{"formula": "elemental silicon", "case": "C(Si)–N(Si) pair, charge 0, spin 1/2, about C3v symmetry, nucleus: Si with 1 C at 1.90 Å and 3 Si at 2.38 to 2.41 Å, 1.9 Å from the atom with the most spin, mean of 3 alike", "xc": "DD-PBE0 on HSE06 geometries", "remark": "sensitive to the k-mesh; rough, as it's sensitive to the k-mesh; the isotropic part lacks core polarization", "isotropic ²⁹Si hyperfine coupling a [MHz]": 22.3, "axial ²⁹Si hyperfine coupling b (A∥ = a + 2b) [MHz]": 0.24}